Computed values

Compound; Symmetry; Case; Theory; Remark; Change in net spin moment caused by a single vacancy [μ_B]
CuTi₆N₄; R-3m, No. 166; V_{N}⁰ defect; r²SCAN; -; 0.00
B2 GdRh; -; V_{Rh}⁰ defect; r²SCAN; -; 1.22
ruarsite (RuAsS); -; V_{As}⁰ defect; r²SCAN; -; 0.94
TaV2C; Cmcm; neutral C vacancy; r²SCAN; -; 0.00
Ag₃AsS₄; Pmn2₁, No. 31; V_{Ag}⁰ defect; r2SCAN+rVV10; -; 0.00
cubic LaMn₇O₁₂; -; V_{O}⁰ defect; r²SCAN; -; 2
NaHgAsO₄; Cmcm, No. 63; V_{O}⁰ defect; r²SCAN; -; 0.00
Ca₃CoC₄; C2/m, No. 12; V_{C}⁰ defect; r²SCAN; -; 0.68
Hg₃InI₄; Cmcm, No. 63; V_{I}⁰ defect; r2SCAN+rVV10; -; 0.00
SrAlTaO₅; C2/c, No. 15; V_{O}⁰ defect; r²SCAN; -; 0.00
spinel MgRh₂O₄; -; V_{O}⁰ defect; r²SCAN; -; 0.00
Zr₅TaC₆; C2/m, No. 12; V_{C}⁰ defect; r²SCAN; -; 0.00
CaPdIn₅; P4/mmm, No. 123; V_{In}⁰ defect; PBEsol; -; 0.00
Hf₁₁TiO₁₂N₈; Pmm2, No. 25; V_{N}⁰ defect; r²SCAN; unsure; 0.00
SrSc₂S₄; Pnma, No. 62; V_{S}⁰ defect; r²SCAN; -; 0.90
Sr₂Hf₇O₁₆; R-3, No. 148; V_{O}⁰ defect; r²SCAN; -; 0.00
Ba₈Pt₅; R-3m, No. 166; V_{Ba}⁰ defect; r²SCAN; -; 0.00
YNi₂In; Pmma, No. 51; V_{Ni}⁰ defect; r²SCAN; -; 0.00
Hg19As10Br18; P-1; neutral Br vacancy; r2SCAN+rVV10; -; 0.00
Zn₃Al₂Se₆; C2, No. 5; V_{Se}⁰ defect; r2SCAN+rVV10; -; 0.00
Fe₃Pd₄; C2/m, No. 12; V_{Fe}⁰ defect; r²SCAN; -; -2.76
InAlN₂; Pna2₁, No. 33; V_{In}⁰ defect; r²SCAN; -; 3
Nb₁₀Ge₇; P-31m, No. 162; V_{Nb}⁰ defect; r²SCAN; -; 0.00
KBiS₂; R-3m, No. 166; V_{Bi}⁰ defect; r2SCAN+rVV10; -; 1